DFT results

crystal & symmetry & system & method & hole eff. mass (directional harmonic avg.) [m₀] \\
\hline
ZnBeS$_2$ & R3m, no. 160 & +3% biaxial strain in the (0001) plane & DFT-LDA & 0.609 \\